DD-PBE0 on HSE06 geometries gives Mg(Si)-K(i) in α-quartz silica [#154] (charge 0, spin 1/2, about C1 symmetry, nucleus: K with 9 O at 2.43 to 3.07 Å and 1 Mg at 2.78 Å, part of the defect, 4.28 Å from the atom with the most spin) (remark: HSE06, which gave the structure, may spread the hole too far) a ³⁹K nuclear quadrupole coupling constant (NQCC), eQV_zz/h of -3.32 MHz and a ∫(ρ↑ − ρ↓) dV over the atom's Voronoi cell of 0.003 electrons.